Q: What does transition-state theory on optB88-vdW//r²SCAN+rVV10 give for the reaction O-H* + Ru(C6H6)(chd) → O-Ru(C6H6)(chd·H)* (Ru(C6H6)(chd) = (benzene)(1,3-cyclohexadiene)ruthenium) on amorphous HfO2 surface with an OH density of 6.7 nm⁻² (surface cell area 1.19 nm², p = 10 Pa) (remark: r2SCAN+rVV10 missed its lab check on sticking probabilities; a lower path may exist; one patch of a glass that a learned potential made)?
A: The Arrhenius activation energy of the reaction from the adsorbed state at 250 °C is 1.15 eV, the log10 k_fwd (k_fwd in s⁻¹, adsorbed reactant) at 250 °C is 0.4, the log10 of the backward rate constant (s⁻¹) at 250 °C is 6.7 and the log10 of the forward turnover frequency in s⁻¹ at 250 °C, neglecting the reverse reaction is -1.3.

Q: What does transition-state theory on optB88-vdW//r²SCAN+rVV10 give for the reaction OH* + BuSH → SBu* + H2O (BuSH = butanethiol) on α-cristobalite SiO2(101) with 4.9 single silanols per nm² (1.63 nm² cell, gas at 10 Pa) (remark: r2SCAN+rVV10 missed its lab check on sticking probabilities)?
A: The Arrhenius activation energy of the reaction from the adsorbed state at 250 °C is 1.50 eV, the log10 k_fwd (k_fwd in s⁻¹, adsorbed reactant) at 250 °C is -2.7, the log10 of the backward rate constant (s⁻¹) at 250 °C is 9.7 and the log10 of the reactive sticking coefficient at 250 °C is -13.3.

Q: What does transition-state theory on optB88-vdW//r²SCAN+rVV10 give for the reaction C6H9* + H2 → hexyne + H* at a full inhibitor layer of 3-hexyne (bound by hexyne → C6H9* + ½ H2; 2.8 per nm²) on clean TiN(100) (surface cell area 1.78 nm², p = 10 Pa) (remark: r2SCAN+rVV10 missed its lab check on layers' densities and losses)?
A: The Arrhenius activation energy of the reaction from the adsorbed state at 250 °C is 0.59 eV, the log10 k_fwd (k_fwd in s⁻¹, adsorbed reactant) at 250 °C is 6.7, the log10 of the backward rate constant (s⁻¹) at 250 °C is 8.5, the E_A (Arrhenius) for volatile product desorption at 250 °C is 0.74 eV, the log10 of the rate coefficient for desorption of the gaseous product in s⁻¹ at 250 °C is 10.3 and the log10 of the reactive sticking coefficient at 250 °C is -7.6.

Q: What does transition-state theory on optB88-vdW//r²SCAN+rVV10 give for the reaction N-H* + Ru(EtCp)2 → N-Ru(EtCp)* + EtCpH (Ru(EtCp)2 = bis(ethylcyclopentadienyl)ruthenium) at a full inhibitor layer of butanal (bound by butanal → C4H8O*; 0.9 per nm²) on amorphous Si3N4 with surface densities of 4.3 NH2 and 4.3 NH per nm² (surface cell area 1.16 nm², p = 10 Pa) (remark: not checked against measurements; its edge-sharing tetrahedra may be unusually reactive; one patch of a glass that a learned potential made; the slab has a lower form; with estimated vibrations)?
A: The Arrhenius activation energy of the reaction from the adsorbed state at 250 °C is 2.26 eV, the log10 k_fwd (k_fwd in s⁻¹, adsorbed reactant) at 250 °C is -8.9, the log10 of the backward rate constant (s⁻¹) at 250 °C is 5.5, the E_A (Arrhenius) for volatile product desorption at 250 °C is 1.19 eV, the log10 of the rate coefficient for desorption of the gaseous product in s⁻¹ at 250 °C is 7.0 and the log10 of the reactive sticking coefficient at 250 °C is -15.8.

Task: estimate the transition-state theory on rev-vdW-DF2//r²SCAN+rVV10 result for the reaction [C4H7O]* + Hf(NMe2)4 → NMe2* + [C4H7O]Hf(NMe2)3* (Hf(NMe2)4 = tetrakis(dimethylamido)hafnium) at a full inhibitor layer of butanal (bound by butanal → C4H7O* + ½ H2; 3.8 per nm²), less one molecule per cell, on clean Ru(0001) (surface cell area 1.57 nm², p = 10 Pa) (remark: not checked against measurements; from a constrained structure, not a true saddle; with estimated vibrations).
Answer: Arrhenius activation energy of the reaction from the adsorbed state at 250 °C 0.60 eV, log10 k_fwd (k_fwd in s⁻¹, adsorbed reactant) at 250 °C 7.3, log10 of the backward rate constant (s⁻¹) at 250 °C -0.2 and log10 of the forward turnover frequency in s⁻¹ at 250 °C, neglecting the reverse reaction -6.0

Q: What does transition-state theory on optB88-vdW//r²SCAN+rVV10 give for the reaction Hf(NEtMe)4 → C12H31HfN4* + H* (by C-H scission; Hf(NEtMe)4 = tetrakis(ethylmethylamido)hafnium) at a full inhibitor layer of aniline (bound by aniline → C6H6N* + ½ H2; 2.0 per nm²) on clean W(110) (surface cell area 1.48 nm², p = 10 Pa) (remark: not checked against measurements; an unconfirmed saddle; with estimated vibrations)?
A: The Arrhenius activation energy of the reaction from the adsorbed state at 250 °C is 0.37 eV, the log10 k_fwd (k_fwd in s⁻¹, adsorbed reactant) at 250 °C is 5.8, the log10 of the backward rate constant (s⁻¹) at 250 °C is 7.1 and the log10 of the reactive sticking coefficient at 250 °C is -3.2.

Q: What does transition-state theory on ωB97M-V//r²SCAN+rVV10 give for the reaction O-H* + AlMe2(OiPr) → O-AlMe2* + iPrOH (AlMe2(OiPr) = isopropoxodimethylaluminium) at a full inhibitor layer of acetylacetone (enol) (bound by Hacac + OH* → C5H7O2* + H2O; 3.6 per nm²), less one molecule per cell, on amorphous Al2O3 surface with an OH density of 7.2 nm⁻² (surface cell area 1.11 nm², p = 10 Pa) (remark: not checked against measurements; from a constrained structure, not a true saddle; one patch of a glass that a learned potential made; the slab has a lower form; with estimated vibrations)?
A: The Arrhenius activation energy of the reaction from the adsorbed state at 250 °C is 0.49 eV, the log10 k_fwd (k_fwd in s⁻¹, adsorbed reactant) at 250 °C is 9.2 and the log10 of the reactive sticking coefficient at 250 °C is 0.0.

Q: What does transition-state theory on rev-vdW-DF2//r²SCAN+rVV10 give for the reaction [C6H13S]* + HfCp(NMe2)3 → NMe2* + [C6H13S]Hf(C5H5)(NMe2)2 (HfCp(NMe2)3 = (cyclopentadienyl)tris(dimethylamido)hafnium) at a full inhibitor layer of hexanethiol (bound by HexSH → C6H13S* + ½ H2; 6.1 per nm²) on bare Cu(111) (1.48 nm² cell, gas at 10 Pa) (remark: not checked against measurements; a structure isn't fully relaxed; a surface atom is drawn up, over an unknown barrier; from a constrained structure, not a true saddle; with estimated vibrations)?
A: The Arrhenius activation energy of the reaction from the adsorbed state at 250 °C is 3.34 eV, the log10 k_fwd (k_fwd in s⁻¹, adsorbed reactant) at 250 °C is -19.5 and the log10 of the reactive sticking coefficient at 250 °C is -35.6.